r2SCAN meta-GGA predicts that cesium rubidium tin oxide (CsRbSn2O3) in No. 5 (using the CsKSn2O3 cell parameters) has a lowest optical phonon at the zone centre (negative if imaginary) of 66.30 cm⁻¹, a mean electronic relative permittivity of 4.285 and a long-wavelength refractive index (mean over directions) of 2.070.

PET-OMAD-S (machine-learned potential) gives intermetallic AgZn4Al2 in No. 12 a lowest optical phonon at the zone centre (negative if imaginary) of -61.94 cm⁻¹.

r²SCAN+D3(BJ) predicts that Sb2O3 in No. 14 (-3.6% (010) biaxial strain, out-of-plane dimension fixed) (remark: doubtful: it relaxed to a cell whose proportions differ from the given one's by over 8%) has a lowest optical phonon at the zone centre (negative if imaginary) of 10.34 cm⁻¹.

DFT-LDA gives strontium silver antimonide (SrAgSb) in No. 187 a lowest optical phonon at the zone centre (negative if imaginary) of 44.16 cm⁻¹.

HISS predicts that Cd2BiSbO6 in No. 148 has a lowest optical phonon at the zone centre (negative if imaginary) of 66.33 cm⁻¹.

BEEF-vdW gives barium phosphide (Ba3P2) in No. 164 a lowest optical phonon at the zone centre (negative if imaginary) of 67.25 cm⁻¹.

GGA-PBEsol predicts that barium copper sulfide (BaCu2S2) in No. 164 has a lowest optical phonon at the zone centre (negative if imaginary) of 58.63 cm⁻¹.

GGA-PBEsol predicts that SbInSe3 in No. 11 has a lowest optical phonon at the zone centre (negative if imaginary) of 45.79 cm⁻¹.

BEEF-vdW gives intermetallic LaTi2Ni in No. 123 a lowest optical phonon at the zone centre (negative if imaginary) of 83.51 cm⁻¹.

GGA-PBEsol gives magnesium lead tin telluride (MgPb3SnTe5) in No. 160 a lowest optical phonon at the zone centre (negative if imaginary) of 33.47 cm⁻¹.

HSE06 hybrid DFT predicts that TaTi2SiC4 in P3m1 (-2.4% uniaxial strain along [0001], other dimensions held) has a lowest optical phonon at the zone centre (negative if imaginary) of 85.24 cm⁻¹.

MACE-MPA-0 (machine-learned potential) predicts that InGa2N2As in Imm2 (-1.5% biaxial strain in the (001) plane) (remark: doubtful: it relaxed to a cell whose proportions differ from the given one's by over 8%) has a lowest optical phonon at the zone centre (negative if imaginary) of 59.72 cm⁻¹.